With DD-PBE0, we obtain for fluorine substituting for oxygen in amorphous indium gallium zinc oxide (In:Ga:Zn = 1:2:1) (at an O site originally bonded to Ga at 1.84 Å, Zn at 1.92 Å, In at 2.10 Å) (remark: a learned potential made the glass; not checked against measurements; one site in one model; includes a lasting rearrangement of the glass) a Fermi level, counted upwards from the conduction band minimum, at which the ion takes two electrons and parts into a neutral O vacancy and a distant ion (charge +1) of 0.35 eV.
With PBEsol on HSE06 geometries, we obtain for S on Si's site next to Sb on Si's site in diamond cubic Si (space group Fd-3m) (charge 0, spin 1/2, about C3v symmetry, nucleus: S with 3 Si at 2.31 Å, part of the defect, 2.31 Å from the atom with the most spin) (remark: the cell is far too small for this state; the isotropic part lacks core polarization) an isotropic ³³S hyperfine coupling a of 94.0 MHz and an axial ³³S hyperfine coupling b (A∥ = a + 2b) of 1.60 MHz.
With PBEsol on HSE06 geometries, we obtain for Ta on Hf's site next to Y on Hf's site in monoclinic HfO2 (space group P21/c) (charge -1, spin 1/2, about C1 symmetry, nucleus: Hf with 7 O at 2.06 to 2.25 Å, 3.43 Å from the atom with the most spin) a net spin on the atom (in its Voronoi cell) of 0.020 electrons.
With ωB97M-V//r2SCAN+rVV10, we obtain for the reaction O-H* + O-In(acac)2* → (O)2In(acac)* + Hacac (later ligand exchange; following O-H* + In(acac)3 → O-In(acac)2* + Hacac; the grafted In is bonded to one O and one OH of the surface) on hydroxylated cubic bixbyite In2O3(111) with 3.4 bridging OH groups per nm² (1.78 nm² cell) (remark: r2SCAN+rVV10 missed its lab check on barriers; a higher saddle may lie on the way; may be largely strain) an activation barrier of 2.22 eV, a reverse barrier (from the adsorbed products) of 0.65 eV and an overall barrier (largest rise from any state to a later one, desorption included) of 2.69 eV.
Calculations on an extra Ir atom in organosilicate glass (SiCOH) with one methyl group to three Si (charge 0, mean over cells) with DD-PBE0 on r2SCAN geometries (remark: not checked against measurements; the glass is a bond-switching model; a lower path may be missing) yield a barrier to migrate 10 Å from its lowest site of 2.19 eV.
With r2SCAN-D4/SMD//B3LYP-D4, we obtain for the breaking of the silicon–oxygen bond of Si(OSiH3)3-OH, a cluster mimicking SiO2, by the F⁻ anion with the NH4⁺ cation in water (3 further explicit waters, etchant at 1 mol/L, its parts already together, associative path) (remark: this method missed its lab check) a Gibbs energy of the reactant complex relative to the separated reactants (25 °C) of 11.0 kJ/mol, a Gibbs energy of the intermediate relative to the separated reactants (adduct, 25 °C) of 24.5 kJ/mol, a Gibbs energy of the second transition state relative to the separated reactants (Si-O breaks and H transfer, 25 °C) of 59.2 kJ/mol and a Gibbs energy of the product complex relative to the separated reactants (25 °C) of 44.4 kJ/mol.
Calculations on gaseous Si(NMe2)2(OEt) (name: bis(dimethylamido)(ethoxo)silicon) with binary-encounter-Bethe (BEB) theory on G0W0 levels//ωB97X-D3(BJ) (remark: not checked against measurements) yield a total electron-impact ionization cross section at 8 eV of 0.131 Å², a total electron-impact ionization cross section at 10 eV of 0.808 Å², a total electron-impact ionization cross section at 12 eV of 1.81 Å², a total electron-impact ionization cross section at 15 eV of 4.33 Å², a total electron-impact ionization cross section at 20 eV of 10.5 Å² and a total electron-impact ionization cross section at 30 eV of 19.5 Å².
With TASK, we obtain for As replacing the dangling-bond Si (backed by two Si and one O) near HfO2 on Si(001) (0.5 Å into the Si from interface 1, the upper (001) face of Si against HfO2) (remark: one site in one model; a metastable level in HSE06; the same calculation in HSE06 missed its lab check) a transition level above valence band of Si (0/-1) of 0.51 eV and a transition level above valence band of Si (-1/-2) of 0.70 eV.
With PBEsol on rescaled r2SCAN geometries, we obtain for an isolated 2.95 nm thick (10-11) slab of Re (space group P6_3/mmc) (28 atomic layers, both faces Re-terminated and cut 0.35 Å above the next layer, 300 K, current along [11-2-3]) (remark: not checked against measurements) a ballistic conductance per width (Fermi level shifted by -0.2 eV) of 30.9 G₀/nm, a ballistic conductance per width (Fermi level shifted by -0.1 eV) of 29.7 G₀/nm, a ballistic conductance per width (Fermi level shifted by +0.1 eV) of 25.1 G₀/nm and a ballistic conductance per width (Fermi level shifted by +0.2 eV) of 26.4 G₀/nm.
Calculations on the band of the antisymmetric N-H stretch of NH2 bonded to Si (one mode per cell) at the reacting site after the step N-H* + Hf(NEtMe)4 → N-Hf(NEtMe)3* + HNEtMe on β-Si3N4(0001) with 6.0 NH2 and 6.0 NH per nm² (1.5 nm² cell) with PBEsol (remark: such values missed their lab check in r2SCAN+rVV10; the product may have lower forms) yield a harmonic wavenumber of 3484 cm-1.
With RPBE//rev-vdW-DF2, we obtain for H abstraction from CH3OH* forming CH2OH* and H* on Mo(321) functionalized with 1.8 acac per nm² (1.67 nm² cell, acac: acetylacetonate) (remark: the layer has a lower arrangement that the search missed; the clean surface's cell may differ in width) an energy of the transition state less that on the clean surface, both relative to the gas of 0.12 eV.
Calculations on the etch step (*O)SiF3 + H2O(g) → *OH + SiF3(OH)(g) (H2O breaking the last Si-O back bond; once the site has reacted with 2 HF) on amorphous SiO2 with 4.1 × 10¹⁴ F atoms/cm² (at the Si that starts bonded to F at 1.56, F at 1.57, F at 1.57 and O at 1.60 Å, whose 1.60 Å bond breaks, 1.45 nm² cell) with HSE06-D3(BJ)//r2SCAN+rVV10 with a ωB97M-V cluster correction (remark: not checked against measurements; one patch of a glass that a learned potential made; one site of one small amorphous model; the surface is metastable, as it has a lower form) yield an adsorption energy before reaction (negative if bound) of -0.55 eV, a reaction energy (from the separated reactants to the separated products) of 0.34 eV, a reaction energy (from the separated reactants to the adsorbed products, before desorption) of -0.27 eV and a desorption energy of the gaseous product of 0.61 eV.
With PBEsol on HSE06 geometries, we obtain for Nb replacing Zr neighboring an O vacancy defect (Nb_Zr–Vac_O) in monoclinic ZrO2 (space group P2_1/c) (charge -2, spin 1/2, on the O site with 4 Zr at a mean 2.21 Å, about C1 symmetry, nucleus: O with 3 Zr at 2.04 to 2.17 Å, 3.55 Å from the atom with the most spin) (remark: the sign means little, as η is near 1) a quadrupole coupling eQVzz/h of ¹⁷O of 0.57 MHz.
Calculations on a random distribution of Nb on the Rh sublattice of Rh (space group Fm-3m) (5.8 per 100 lattice sites, atoms at rest, averaged over directions) with PBEsol + Kubo-Greenwood yield a residual resistivity of 14.7 μΩ cm and a residual resistivity per defect concentration of 2.5 μΩ cm per % of sites.
With HISS, we obtain for vanadium replacing Si neighboring H at an interstitial site in 4H-SiC (on the quasi-cubic site of Si, net spin 1 μB at charge +1 and 2 μB at charge 0) a mass-weighted displacement ΔQ between the charge states (+1/0) of 2.15 amu^½ Å and a largest displacement of an atom between the charge states (+1/0) of 0.38 Å.
Calculations on the ligand transfer F* + SiI(CH3)3 → I* + SiF(CH3)3, which hands I to a top Zn atom (originally bonded to 4 F and 1 O) on F-terminated wurtzite ZnO(10-10) with 11.9 F/nm² (1.34 nm² cell) with transition-state theory on ωB97M-V//r2SCAN+rVV10 (remark: r2SCAN+rVV10 missed its lab check on barriers; a higher saddle may lie on the way; the surface is metastable, as it has a lower form) yield a log10 of the rate constant of crossing the barrier in s⁻¹ (from the adsorbed state, 150 °C) of 8.1, a log10 of the rate constant of crossing the barrier in s⁻¹ (from the adsorbed state, 250 °C) of 9.0 and a log10 of the rate constant of crossing the barrier in s⁻¹ (from the adsorbed state, 350 °C) of 9.6.
With HSE06 ΔSCF on r2SCAN+rVV10 geometries, we obtain for a surface Ge atom (bonded to 3 Ge, and to Ge of the adsorbate; 0.4 Å below the adsorbate-free surface's top heavy atom) beside reacted GeCl4 (split into Cl2Ge (on Ge) and 2 × Cl (on Ge)) on pristine p(2×2)-reconstructed Ge(100) with buckled dimers (coverage 0.78 per nm²) (remark: its lab check passed, but had no case like this; a 3p hole stands in for the 3d one; other products may be lower) a core-level Ge 3d5/2 binding energy (from the vacuum level of the adsorbate-free surface, calibrated to one measured line) of 33.79 eV and a core-level Ge 3d5/2 binding-energy shift (relative to the substrate's own line) of -0.03 eV.
With HSE06 ΔSCF on r2SCAN geometries, we obtain for an O atom (neighbours Zn at 1.91 Å (which has 4 O), Zn at 1.97 Å (3 O), In at 2.04 Å (4 O); 2.39 Å from the defect) at an O vacancy (charge 0; the missing O was bonded to 2 In and 2 Zn; nearest metals Zn at 1.6 Å, Zn at 1.8 Å, In at 1.8 Å, In at 2.5 Å and Zn at 3.7 Å) in amorphous indium gallium zinc oxide with an atomic ratio of In:Ga:Zn = 3:1:1 (remark: not checked against measurements; a learned potential made the glass) a core-level O 1s binding-energy shift (relative to its element's mean in the defect-free film) of -0.46 eV.
With DD-PBE0 on HSE06 geometries, we obtain for Ti on Ga's site in zinc-blende GaAs (space group F-43m) (charge 0, spin 1/2, about D2d symmetry, nucleus: As with 4 Ga at 2.45 to 2.46 Å, 6.18 Å from the atom with the most spin, mean of 4 alike) a quadrupole coupling eQVzz/h of ⁷⁵As of 2.61 MHz and a net spin on the atom (in its Voronoi cell) of -0.002 electrons.
With LC-ωPBE-D3(BJ)/SMD//B3LYP-D4 with no outer waters, we obtain for the aqueous conversion of [Fe(C2H5O7P2)(H2O)4]⁻ (octahedral, quintet, ligand bound by 2 phosphoryl O, protonated at alcohol O and phosphoryl O) to [Fe(C2H5O7P2)(H2O)3]⁻ (trigonal bipyramidal, quintet, ligand bound by 2 phosphoryl O, protonated at alcohol O and phosphoryl O) (balanced by liquid water; ligand, in any protonation state: 1-hydroxyethane-1,1-diphosphonate) (remark: not checked against measurements) a standard Gibbs energy change at 25 °C of 12.3 kJ/mol.
Calculations on atomic fluorine incorporated interstitially just below the Al-terminated (110) facet of Al3Ti (1.4 F atoms/nm², most stable site up to 2.15 Å deep) with rev-vdW-DF2 yield a largest displacement of a host atom of 1.06 Å and a strain energy of the host lattice of 0.82 eV.
Calculations on Au replacing Mg (Au_Mg) in periclase (MgO) (charge +2, spin 1/2, about D4h symmetry, nucleus: O with 1 Au at 2.02 Å and 5 Mg at 2.15 to 2.26 Å, 2.02 Å from the atom with the most spin, mean of 4 alike) with r2SCAN on HSE06 geometries yield a quadrupole coupling eQVzz/h of ¹⁷O of -8.57 MHz and a net spin on the atom (in its Voronoi cell) of 0.025 electrons.
With HSE06, we obtain for Au at an interstitial site (Au_i) in α-Al2O3 (charge 0, spin 1/2, about C1 symmetry, nucleus: O with 3 Al at 1.82 to 1.99 Å and 1 Au at 2.13 Å, 2.13 Å from the atom with the most spin) (remark: this charge is never the stable one) an isotropic ¹⁷O hyperfine coupling a of -110 MHz, an axial ¹⁷O hyperfine coupling b (A∥ = a + 2b) of -23.0 MHz, a quadrupole coupling eQVzz/h of ¹⁷O of 2.69 MHz, a field-gradient asymmetry η of 0.38, a net spin on the atom (in its Voronoi cell) of 0.131 electrons and a net s spin on the atom (in its PAW sphere) of 0.013 electrons.
Calculations on an O atom (neighbours Ga at 1.89 Å (which has 4 O), Ga at 1.93 Å (5 O), In at 2.23 Å (6 O), In at 2.51 Å (5 O); 3.37 Å from the defect) at an O vacancy holding one H (charge +1; as H on metal; the missing O was bonded to 1 In, 1 Ga and 2 Zn; nearest metals Zn at 1.9 Å, Zn at 2.0 Å, Ga at 2.1 Å, In at 2.4 Å and In at 3.3 Å) in amorphous indium gallium zinc oxide with an atomic ratio of In:Ga:Zn = 2:3:1 with r²SCAN (remark: such values missed their lab check; a learned potential made the glass; the sign means little, as η is near 1) yield a quadrupole coupling C_Q of ¹⁷O of -2.24 MHz and a field-gradient asymmetry η of 0.90.